DFT-PBEsol predicts that Y3Rh2NiIn3 in P-62m, #189 has a volume of 20.1 Å³/atom.
PET-MAD-S 1.6 (machine-learned potential) predicts that NbW2Mo4 in C2/m, #12 (+1.6% uniaxial deformation along [001]) has an energy relative to the unstrained cell of 2.804 meV/atom and a uniaxial stress, positive in tension of 3.409 GPa.
DFT-PBEsol predicts that Sc4NiPd2Zn in R-3m, #166 has an elastic constant C33 of 173.9 GPa, an elastic constant C44 of 28.37 GPa, a Poisson's ratio (Hill average) of 0.360, a longitudinal speed of sound in a polycrystal of 5.006 km/s, a transverse speed of sound in a polycrystal of 2.339 km/s and an elastic Debye temperature of 304.6 K.
TASK gives CH4N2O in P21212, #18 (under 0.5 GPa) a calculated smallest direct gap of 6.828 eV.
BEEF-vdW gives Mg3Cd2ZnSe6 in P-4m2, #115 a mean electron mass of 0.15 m_e.
OFR2 predicts that AlFe2Si in Fm-3m, #225 has a density of states within about 0.2 eV of the Fermi level of 0.821 states/eV per atom and a mean Fermi velocity of 3.252 10⁵ m/s.
r2SCAN+rVV10 gives Al3Te2Se2 in C2/m an energy of formation of -0.57 eV/atom.
hybrid DFT (HSE06) gives Rb2NaBi in P63/mmc, #194 a calculated smallest direct gap of 0.316 eV, a shear modulus (Hill average) of 7.63 GPa, a Young's modulus (Hill average) of 18.86 GPa, an elastic constant C11 of 24.88 GPa, an elastic constant C12 of 8.06 GPa and an elastic constant C13 of 5.99 GPa.
r2SCAN+rVV10 gives Sr2BiSbO2Te3 in Cm, #8 a calculated band gap of 0.82 eV.
DFT (r2SCAN) predicts that PbHfSe3 in Amm2, #38 has a volume of 28.9 Å³/atom.
hybrid DFT (HSE06) predicts that SrAuZn2Ga in I4mm, #107 has an energy of formation of -0.43 eV/atom.
hybrid DFT (HSE06) gives IrF4 in Fdd2, #43 (under 5 GPa) a largest spin moment on one atom of 0.736 μB.
PET-OMAD-S (machine-learned potential) gives ScHfBi in P4/nmm, #129 (remark: without LO-TO splitting) a top optical phonon of 200 cm-1.
DFT (r2SCAN) predicts that Hf3Pt4 in I4/mmm, #139 has a volume of 18.0 Å³/atom.
hybrid DFT (HSE06) gives LiSb3O4Br2 in Amm2 (-1% biaxial strain in the (100) plane) a calculated smallest direct gap of 3.539 eV, a hole mass (harmonic mean over directions) of 0.790 m_e, an energy relative to the unstrained cell of 1.393 meV/atom and a mean in-plane stress, positive in tension of -1.317 GPa.
r2SCAN+D3(BJ) gives LaAlCl6 in C2 (remark: doubtful) a hole mass (harmonic mean over directions) of 1.949 m_e.
HSE06+D3 gives C12H10Cl2HgN2O4 in P-1, #2 a longest distance from Hg to its first shell of neighbours of 2.941 Å.
optB88-vdW gives ZnSnGePAs in P1, #1 a density of states within about 0.2 eV of the Fermi level of 0.041 states/eV per atom.
LAK gives BaRuO4 in I41/a, #88 (remark: not the ground state) a net moment of 0.33 μB/atom.
DFT-PBEsol predicts that Y3MnAl3Sn2 in P-62m, #189 has an energy of formation of -0.56 eV/atom.
TASK gives Nb3TeBr7 in P3m1, #156 a mean electron mass of 2.06 m_e.
DFT (r2SCAN) predicts that NbHf2Se2Te4 in P3m1, #156 (in the unit cell of NbMo2Se2Te4) has a density of states within about 0.2 eV of the Fermi level of 0.763 states/eV per atom.
DFT (r2SCAN) predicts that YPdAl5 in P4/mmm, #123 has a volume of 18.2 Å³/atom.
DFT-PBEsol predicts that SrRhPdO6 in P312, #149 has a calculated band gap of 0.00 eV.